We ran r²SCAN+rVV10 shifted to the HSE06 gap on tetragonal RbCaCl₃ (rubidium calcium chloride) (I4/mcm, #140) and found that its onset of direct absorption at 1 per μm is 6.84 eV, its computed onset above band gap is 0.11 eV, its onset of direct absorption at 10 per μm is 7.39 eV, its direct absorption at 589 nm is 0.00 per μm and its efficiency of an ideal solar cell 0.5 μm thick by direct absorption is 0.0 %.